First-principles data

PBEsol ΔSCF on r²SCAN+rVV10 geometries gives a surface Co atom (bonded to H and 9 Co, and to Si of the adsorbate; 0.1 Å above the adsorbate-free surface's top heavy atom; one of 2 alike) beside the adsorbed product of the step SiH3(NiPr2) → SiH3* + NiPr2* on bare Co(0001) surface (surface concentration Γ = 1.19 nm⁻²) (remark: its lab check passed, but had no case like this; its calibration, in a metal, may not carry over; the product may have lower forms; about the mean of a spin-split line) a Co 2p3/2 binding energy (referenced to the Fermi level, calibrated to one measured line) of 778.31 eV.